formula & symmetry & case & theory & result \\
\hline
Ag$_{3}$F$_{3}$MoO$_{3}$ & R3 & n-type conduction & HSE06+SOC & thermopower at 600 K for a doping level of 1e+18 cm⁻³ -676 uV/K; thermopower at 600 K for a doping level of 1e+19 cm⁻³ -478 uV/K; thermopower at 600 K for a doping level of 1e+20 cm⁻³ -280 uV/K; thermopower at 600 K for a doping level of 1e+21 cm⁻³ -92 uV/K \\
LaNi4B & P6/mmm & - & r²SCAN & r.m.s. amplitude of thermal vibration of La along the c-axis at T = 298 K 0.079 Å; square root of the mean-square displacement (MSD) of La along an axis normal to c at 298 K 0.081 Å; r.m.s. amplitude of thermal vibration of Ni along the c-axis at T = 298 K 0.072 Å; square root of the mean-square displacement (MSD) of Ni along an axis normal to c at 298 K 0.082 Å; r.m.s. amplitude of thermal vibration of B along the c-axis at T = 298 K 0.076 Å; square root of the mean-square displacement (MSD) of B along an axis normal to c at 298 K 0.076 Å \\
FK$_{2}$O$_{10}$ScSi$_{4}$ & I4/m & - & r²SCAN & mean vibrational wavenumber of the K sublattice 126 cm^-1; mean vibrational wavenumber of the Sc sublattice 307 cm^-1; mean vibrational wavenumber of the Si sublattice 602 cm^-1; mean vibrational wavenumber of the O sublattice 505 cm^-1; mean vibrational wavenumber of the F sublattice 271 cm^-1 \\
LiO$_{2}$V & C2/m & at 300 K & r2SCAN+U & phonon frequency below which 50% of the heat is carried for a grain size of 100 nm 176 cm^-1; phonon frequency below which 90% of the heat is carried for a grain size of 100 nm 412 cm^-1 \\